First-principles data

compound  case  theory  remark  result
the reaction MoO(NH2)Cl* → MoO(HCl)(NH)* on Mo/N-terminated β-Mo2N(001)  -  optB88-vdW//rev-vdW-DF2  this method puts whole depositions too far uphill  surface reaction energy ΔE, each adsorbate in its own cell 1.86 eV
reaction MoCp2Cl2* + AlH3* → MoCp2Cl* + AlH3Cl* on Mo(110)  -  optB88-vdW//rev-vdW-DF2  this method puts whole depositions too far uphill; a bond is so stretched that an adsorbate may be little more than its pieces  surface reaction energy ΔE, each adsorbate in its own cell -2.59 eV
dried amorphous SiO2, with strained, exposed Si and 1.4 free OH per nm²  reaction O-H* + Ge2H6 → O-GeH2(GeH3)* + H2, 1.45 nm² cell  r2SCAN+rVV10  not checked against measurements; one patch of a glass that a learned potential made; the slab has a lower form  energy change of reaction from isolated reactants to adsorbed products -0.53 eV; energy of the separated products relative to the separated reactants -0.47 eV; product desorption energy 0.05 eV
amorphous InGaZnO₄ with 6.9 OH/nm²  reaction O-H* + O-SiH2(NHtBu)* → (O)2SiH2* + tBuNH2 (later ligand exchange; following O-H* + SiH2(NHtBu)2 → O-SiH2(NHtBu)* + tBuNH2; the grafted Si is bonded to one O of the surface), A = 1.16 nm² per surface cell  RPBE//r2SCAN+rVV10  not checked against measurements; may be largely strain; one patch of a glass that a learned potential made  reaction energy to the adsorbed products, before desorption 0.63 eV
4H-SiC(0001), with one H on each top Si atom  reaction Si-H* + aniline → Si-NHPh* + H2, 0.98 nm² cell  rev-vdW-DF2//r2SCAN+rVV10  not checked against measurements; on the hexagonally stacked one of this polytype's two terraces  energy change of reaction from isolated reactants to adsorbed products -0.33 eV; energy of the separated products relative to the separated reactants -0.27 eV; product desorption energy 0.06 eV
6-fold site of α-AlF₃(011̄2)  ligand transfer F* + Si(CH3)4 → CH3* + SiF(CH3)3, which hands CH3 to a top Al atom (originally bonded to 6 F), surface area of 1.92 nm² per cell  HSE06-D3(BJ)//r2SCAN+rVV10  not checked against measurements; the product has a lower form  net reaction energy including product desorption, relative to the separated reactants 1.79 eV; desorption energy (E_des) of the gas-phase product 1.47 eV
the reaction RuO3(OH)* + H* → RuO3* + H2O* on Ru(10-11)  -  r2SCAN+rVV10//rev-vdW-DF2  this method puts whole depositions too far uphill; a bond is so stretched that an adsorbate may be little more than its pieces  surface reaction energy ΔE, each adsorbate in its own cell 0.76 eV
reaction Al(C2H5)(acac)* → Al(acac)* + C2H5* on Al/Rh-terminated RhAl(110)  acac: acetylacetonate  RPBE//rev-vdW-DF2  this method puts whole depositions too far uphill  surface reaction energy ΔE, each adsorbate in its own cell -0.64 eV
the reaction WOF* → WO* + F* on Si-terminated tetragonal WSi2(112)  -  optB88-vdW//rev-vdW-DF2  this method puts whole depositions too far uphill  surface reaction energy ΔE, each adsorbate in its own cell -0.35 eV
on Rh(111), the step Rh(cyclo-CCHCHCHCH)(CH₂CHCHCH₂)(a) → Rh(CH₂CHCHCH₂)(a) + cyclo-CCHCHCHCH(a)  -  r2SCAN+rVV10//rev-vdW-DF2  this method puts whole depositions too far uphill; the slab's lower magnetic state isn't used  surface reaction energy ΔE, each adsorbate in its own cell 1.00 eV
amorphous Si3N4 with 4.3 NH2 and 4.3 NH per nm²  reaction CHO2* + H* → HCOOH at a full inhibitor layer of HCOOH (bound by HCOOH + NH2* → CHO2* + NH3; 4.3 per nm²), 1.16 nm² cell  r2SCAN+rVV10  this method missed its lab check on layers' densities and losses; its edge-sharing tetrahedra may be unusually reactive; one patch of a glass that a learned potential made; the slab has a lower form  reaction energy after desorption of the gaseous product 4.85 eV
dissociation of adsorbed AlH₂(N(CH₃)₃) into adsorbed AlH(N(CH₃)₃) and an adsorbed H atom on the (111) surface of Ir  -  rev-vdW-DF2  this method puts whole depositions too far uphill; a bond is so stretched that an adsorbate may be little more than its pieces  surface reaction energy ΔE, each adsorbate in its own cell -0.02 eV
amorphous LaAlO3  reaction La-O + NH3 → La-NH2 + H-O of one molecule with one La-O bond, at one 2.37 Å bond picked for a low product, with the attacked La bonded to 6 O, and the leaving O to 4 La at angles of 96°, 115° and 138° to the bond  PBE0-D3(BJ) on r2SCAN+rVV10 geometries  the same calculation in r2SCAN+rVV10 missed its lab check on reaction energies; a learned potential made the glass; other bonds change too; the search is unsure in glasses with a metal; the attacked bond doesn't fully break  overall reaction energy from the free gas molecule and guest-free glass to the product (negative if downhill) -0.88 eV
reaction Ti(N(CH3)2)2Cl* → Ti(N(CH3)2)2* + Cl* on Si-terminated C49-TiSi2(021) (axes a < c < b)  -  r2SCAN+rVV10//rev-vdW-DF2  this method puts whole depositions too far uphill  surface reaction energy ΔE, each adsorbate in its own cell -0.01 eV
amorphous Ta₂O₅ with 4.7 OH/nm²  reaction O-H* + Hf(NMe2)4 → O-Hf(NMe2)3* + HNMe2 (Hf(NMe2)4 = tetrakis(dimethylamido)hafnium) at a full inhibitor layer of butanethiol (bound by BuSH + OH* → C4H9S* + H2O; 3.1 per nm²), less one molecule per cell,, A = 1.27 nm² per cell  r2SCAN+rVV10  not checked against measurements; one patch of a glass that a learned potential made; other bonds change too; the slab has a lower form  energy change of reaction from isolated reactants to adsorbed products -3.55 eV; energy of the separated products relative to the separated reactants -1.67 eV
bond cleavage in N₂* to give 2 N* at the PtSi(011) surface terminated by Si atoms (Miller indices for b < a < c)  -  RPBE//rev-vdW-DF2  not checked against measurements; the surface itself rearranges  surface reaction energy ΔE, each adsorbate in its own cell 1.86 eV
the reaction SiHCH2CHCH2* → SiCH2CHCH2* + H* on Si-terminated MnP-type RhSi(011) (axes b < a < c)  -  r2SCAN+rVV10//rev-vdW-DF2  not checked against measurements  surface reaction energy ΔE, each adsorbate in its own cell 0.11 eV
Cl-covered W(110) (0.9 Cl atoms per nm² on the terrace)  etch step *WOCl3 + *Cl → WOCl4(g) (the W is an adatom, and takes Cl from the terrace), surface area of 1.13 nm² per cell  rev-vdW-DF2//r2SCAN+rVV10  not checked against measurements  ΔE_rxn including desorption of the products 5.70 eV; reaction energy to the adsorbed product in its lowest form found 1.38 eV; negative of the adsorption energy of the gaseous product in its most stable adsorbed form found 4.31 eV
TiN (100), bare  reaction MoO2Cl2 → MoO2Cl* + Cl* at a full inhibitor layer of butanal (bound by butanal → C4H7O* + ½ H2; 5.6 per nm²), A = 1.78 nm² per cell  r2SCAN+rVV10  not checked against measurements  energy change of reaction from isolated reactants to adsorbed products -1.00 eV
AlN(0001) with three NH₂ and one NH₃ per four surface Al atoms  reaction N-H* + HfCp(NMe2)3 → N-Hf(NMe2)3* + CpH (HfCp(NMe2)3 = (cyclopentadienyl)tris(dimethylamido)hafnium), A = 1.00 nm² per cell  ωB97M-V//r2SCAN+rVV10  not checked against measurements; other bonds change too; the polar slab has an unscreened field  energy of the separated products relative to the separated reactants 0.56 eV
reaction Cu(iPr-amd)* → Cu(CH3CH(CH3)NC(CH3)NC(CH3)CH3)* + H* on Cu(111)  iPr-amd: N,N'-diisopropylacetamidinate  RPBE//rev-vdW-DF2  this method puts whole depositions too far uphill  surface reaction energy ΔE, each adsorbate in its own cell -0.53 eV
reaction CoCp(CO)2* + O* → Co(cyclo[CCHCHCHCH])(CO)2* + OH* on Co(0001)  -  rev-vdW-DF2  this method puts whole depositions too far uphill  surface reaction energy ΔE, each adsorbate in its own cell 0.22 eV
surface step Al(CH₃)₃Br* + TiBr₃* → Al(CH₃)₂Br* + Ti(CH₃)Br₃* on the aluminum-terminated (110) face of Al₃Ti  -  RPBE//rev-vdW-DF2  this method puts whole depositions too far uphill; the program warned about an electronic state; an adsorbate has partly split  surface reaction energy ΔE, each adsorbate in its own cell -0.19 eV
reaction CH₃CCH* → CH₃CC* + H* on Ru/Si-terminated CsCl-type RuSi(110)  -  optB88-vdW//rev-vdW-DF2  not checked against measurements  surface reaction energy ΔE, each adsorbate in its own cell 0.32 eV
surface reaction SiClI(a) → SiI(a) + Cl(a) on the Si termination of hexagonal MoSi₂(101̄1)  -  RPBE//rev-vdW-DF2  not checked against measurements; the surface itself rearranges  surface reaction energy ΔE, each adsorbate in its own cell -0.43 eV
Ge(111), with one Cl on each top Ge atom  etch step (*Ge)3GeCl + H(g) → (*Ge)2GeHCl + *Ge• (H• breaking the Ge-Ge back bond), 1.25 nm² cell  HSE06-D3(BJ)//r2SCAN+rVV10 with a ωB97M-V cluster correction  not checked against measurements; its electronic state is in doubt  energy of reaction, separated reactants to product -0.69 eV
hydrogen-passivated silicon (001) surface with 2×1 periodicity  reaction SiH2(g) + H* → SiH3* (insertion in a surface bond) at a surface Ge atom next to Ge, A = 2.36 nm² per surface cell  r2SCAN+rVV10  not checked against measurements; a structure isn't fully relaxed  product energy referenced to the separated reactants -3.10 eV
Si(100)-(2×1):Cl with one Cl per dimer atom  etch step (*Si)2(*SiCl)Si• + ClF3(g) → (*Si)2(*SiCl)SiF + ClF2(g) (the dangling bond taking F from ClF3), simulation cell of 1.18 nm²  HSE06-D3(BJ)//r2SCAN+rVV10  not checked against measurements; a structure isn't fully relaxed; other bonds change too  energy of the separated products relative to the separated reactants -3.57 eV; desorption energy of the gas-phase product 2.54 eV
C₂H₅* → C₂H₄* + H* on Al/Co-terminated CoAl(110)  -  rev-vdW-DF2  not checked against measurements  surface reaction energy ΔE, each adsorbate in its own cell -0.72 eV
Al(C₂H₅)Cl₂_ads → Al(C₂H₅)Cl_ads + Cl_ads on aluminum-terminated Al₃Ta(110)  -  RPBE//rev-vdW-DF2  this method puts whole depositions too far uphill  surface reaction energy ΔE, each adsorbate in its own cell 0.35 eV
reaction cyclo[CCHCH2CHCHCHCHCH]* → CHCHCHCHCHCH2CHC* on Al-terminated θ-CuAl2(001)  -  r2SCAN+rVV10//rev-vdW-DF2  not checked against measurements  surface reaction energy ΔE, each adsorbate in its own cell -0.64 eV
amorphous HfO₂ with 6.7 OH/nm²  reaction O-H* + Hf(MeCp)2Me2 → O-Hf(MeCp)Me2* + MeCpH (Hf(MeCp)2Me2 = dimethylbis(methylcyclopentadienyl)hafnium) at a full inhibitor layer of butanethiol (bound by BuSH + OH* → C4H9S* + H2O; 3.3 per nm²), A = 1.19 nm² per cell  ωB97M-V//r2SCAN+rVV10  not checked against measurements; a surface atom is drawn up, over an unknown barrier; one patch of a glass that a learned potential made; the separated products may be too high  energy of the separated products relative to the separated reactants 1.23 eV